Simulation summary

With RPBE on rescaled r²SCAN geometries, we obtain for a substrate-free layer, 1.06 nm thick, parallel to the (110) plane of Al1 Ir1 (#221) (5 atomic planes, ordered array of 7.9 Cl adatoms per nm² on the upper surface) (remark: not checked against measurements; the adsorbed atoms are so close that they probably repel and overlap) an adsorption energy per Cl atom relative to ½ Cl2 (negative = bound, no ZPE) of -1.35 eV. With RPBE on rescaled r²SCAN geometries, we obtain for a free-standing 1.1 nm thick (100) film of Mo (Im-3m) (7 atomic layers, with 10.1 Cl atoms/nm² adsorbed in an ordered layer on the top face) (remark: not checked against measurements; the adsorbed atoms are so close that they probably repel and overlap) an adsorption energy per Cl atom relative to ½ Cl2 (negative = bound, no ZPE) of -2.36 eV.